When HfTaNb2 in Fm-3m is calculated with PBEsol with the coupling to phonons, the Sommerfeld coefficient γ is 55.29 mJ/(mol K²).
We ran DFT-r2SCAN on Rb2LiFeF6 in Fm-3m and found that its largest atomic moment is 4.03 μB, its magnetisation is 0.00 T and its lead of parallel spins over the best other order is -2 meV per magnetic atom.